Computed values

According to RPBE//r²SCAN+rVV10, the etch reaction Ni(s) + 2 HCl(g) + 2 pyridine(g) → NiCl2(py)2(g) + H2(g) (py = pyridine) of bulk nickel [Fm-3m] (remark: only r2SCAN+rVV10 has a lab check's verdict; a structure isn't fully relaxed; another spin state is close in energy) has an energy of the overall reaction per atom removed of -0.54 eV.

According to CCSD(T) with measured sublimation enthalpies and rev-vdW-DF2's formation energy of the solid, the reaction TiCpCl3(g) + 15 AlH(CH3)2(g) → Al3Ti(s) + AlCp(g) + 10 Al(CH3)3(g) + AlCl3(g) + 15/2 H2(g) has a reaction enthalpy at 298 K of -5.98 eV.

At the optB88-vdW//rev-vdW-DF2 level, the reaction HfCp(NH)Cl3* → Hf(HCl)CpNCl2* on Hf/N-terminated HfN(100) (remark: this method puts whole depositions too far uphill; an adsorbate's ring lies on the surface, and has nearly left its metal) shows an energy change of the surface reaction, each species adsorbed on its own of 2.67 eV.

According to HSE06, substitutional Bi on the Zr site ($\mathrm{Bi_{Zr}}$) in monoclinic ZrO$_2$ [P2$_1$/c] (net spin 0 μB at charge +1 and 1 μB at charge 0) (remark: one charge is never the lowest (negative U); from an extrapolated curve; such barriers missed their lab check, and real ones can be far lower) has a classical activation energy for electron capture at charge +1, from the CC diagram of 0.96 eV.

At the DD-RSH-CAM level, substitutional Ag on the Ga site ($\mathrm{Ag_{Ga}}$) in Al$_7$GaN$_8$ [Cm] (an ordered alloy) shows a nearest-neighbour distance d$_{NN}$ of Ag (neighbour: N), charge -1 of 2.15 Å, a magnitude of the Ag displacement from its lattice site for defect charge -1 of 0.02 Å, a nearest-neighbour distance d$_{NN}$ of Ag (neighbour: N), charge -2 of 2.23 Å and a magnitude of the Ag displacement from its lattice site for defect charge -2 of 0.10 Å.

At the r2SCAN level, the B-vacancy pair ($\mathrm{B_{i}}$–$\mathrm{Vac_{Al}}$) in Al [Fm-3m] (remark: not checked against measurements) shows a formation energy above that of the most favorable B site of 0.62 eV.

At the HSE06 level, a regular As-As bond near the interface of Al2O3 on As-terminated In0.5Ga0.5As(001) (1.2 Å into the In0.5Ga0.5As from interface 1, the upper As-terminated (001) face of In0.5Ga0.5As against Al2O3, total charge 0, reaction: among the atoms of As-As + NH3, a step that breaks As-Al, O-Al and N-H and forms As-H) (remark: one path at one site in one model; a more direct path may be much lower; the reactants have a lower arrangement; not checked against measurements) shows a forward barrier height of 1.23 eV.

According to r²SCAN-D4/SMD//B3LYP-D4, the aqueous cleavage of the Si-O bond of Si-OH at a corner of the cage Si4O6, whose other corners bear H (a cluster model of SiO2) by H3PO4 (3 further explicit waters, etchant at 1 mol/L, associative path) (remark: this method missed its lab check) has a Gibbs free energy of the product complex relative to the separated reactants at 25 °C of 33.2 kJ mol⁻¹.

At the harmonic transition-state theory on rev-vdW-DF2 level, the reaction SiHCl3* → SiCl3* + H* on Si-terminated C54-TiSi2(111) precovered with 5.9 I per nm² (1.36 nm² cell) (remark: this method missed its lab check on clean surfaces' barriers; the layer has a lower arrangement that the search missed; the barrier may be too high, as the path starts above the reactants' lowest state; the surface itself rearranges; the layer rearranges into a higher form than its reference, and a lower one may exist; may be too fast, as any rise to the separated fragments isn't counted) shows a log10 of the forward rate constant in s⁻¹ at 200 °C of -3.2, a log10 of the forward rate constant in s⁻¹ at 300 °C of -0.7, a log10 of the forward rate constant in s⁻¹ at 400 °C of 1.0 and a log₁₀ of the reaction probability per gas-surface collision at 300 °C, without blocking by the layer of -13.7.

According to harmonic transition-state theory on r²SCAN+rVV10//rev-vdW-DF2, the reaction MoO2(acac)2* → MoO2(acac)* + acac* on Mo(321) precovered with 5.4 CH3 per nm² (1.67 nm² cell, acac: acetylacetonate) (remark: the same calculation in rev-vdW-DF2 missed its lab check on clean surfaces' barriers; the barrier may be far too high, as the path may not begin at the reactant's lowest pose; the layer rearranges into a higher form than its reference, and a lower one may exist; the search may have missed a lower arrangement of the layer; DFT didn't follow the whole path; may be too fast, as any rise to the separated fragments isn't counted) has a log₁₀ of the reaction probability per gas-surface collision at 300 °C, without blocking by the layer of 0.0.

According to r2SCAN, an O atom (bonded to 1 In and 3 Ga; 2.91 Å from the defect) at interstitial H (charge -1; as a hydroxyl; nearest metals Ga at 2.3 Å, In at 2.6 Å, In at 2.7 Å, Ga at 2.7 Å and Ga at 2.7 Å) in amorphous In-Ga oxide (In:Ga = 1:1) (remark: not checked against measurements; a learned potential made the glass; metals trap two of the electrons, and in HSE06 such forms are almost never as stable as charge +1; includes a lasting rearrangement of the glass; without the cell's charged background, about 0.2 eV higher per unit of positive charge; with the core hole its sign may differ) has an initial-state contribution to the O 1s binding energy shift from the average over O atoms in the defect-free film of -0.05 eV and a defect-induced initial-state shift in the O 1s binding energy of the same atom of -0.01 eV.

At the PBEsol level, an isolated Al adatom on strained Ti(0001) (in-plane ε$_{xx}$ = ε$_{yy}$ = −3%) (remark: the program warned about an electronic state; the clean slab's structure differs between functionals) shows a nearest-neighbor Ti distance at the lowest-energy site of 2.64 Å, an adsorption height at the most stable site, measured from the clean surface's topmost atom of 1.56 Å and a magnitude of the adatom's Hirshfeld magnetic moment (spin only) at the lowest-energy site of 0.00 μB.

According to r²SCAN molecular dynamics, one impact of a neutral 50 eV Ar atom on bare W(110) surface (incident at 55° from the normal, on a line that passes 1.28 Å from W at the top and 1.59 Å from W at the top, slab at 0 K, depths below the host's highest atom, negative above it) (remark: one trajectory, not a mean) has a slab kinetic energy at 102.4 fs of 1.77 eV and a slab kinetic energy at 144.1 fs of 1.55 eV.

At the HSE06-D3(BJ)//r²SCAN+rVV10 level, the ligand transfer F* + BCl3 → Cl* + BFCl2, which hands Cl to a top Al atom (originally bonded to 5 F; already with 2 Cl in place of as many F) on α-AlF3(01-12) at its fivefold site (1.92 nm² cell) (remark: not checked against measurements; other bonds change too; the ligand ends on another atom) shows a ΔE (separated reactants → separated products) of -0.42 eV.

At the RPBE on rescaled r²SCAN geometries level, a freestanding 0.85-nm-thick (110)-oriented thin film of Al$_2$Au [Fm-3m] (4 atomic layers, 300 K, current along [1-10]) (remark: not checked against measurements) shows a Sharvin conductance per width G$_{Sh}$/W at a Fermi-level offset of -0.2 eV of 9.34 G₀/nm, a Sharvin conductance per width G$_{Sh}$/W at a Fermi-level offset of -0.1 eV of 8.35 G₀/nm, a Sharvin conductance per width G$_{Sh}$/W at a Fermi-level offset of +0.1 eV of 7.97 G₀/nm and a Sharvin conductance per width G$_{Sh}$/W at a Fermi-level offset of +0.2 eV of 7.46 G₀/nm.

According to r²SCAN+rVV10, the band of the umbrella of CH3 bonded to Si (2 modes per cell) at the reacting site after the step O-H* + O-SiMe2(NMe2)* → (O)2SiMe2* + HNMe2 (earlier: SiMe2(NMe2)2 binds at O-H and loses NMe2 as HNMe2) on hydroxylated α-Al2O3(0001), with 15.3 bridging OH per nm² (1.4 nm² cell) (remark: not checked against measurements; the product may have lower forms) has an out-of-plane IR intensity per cell of 34 km/mol.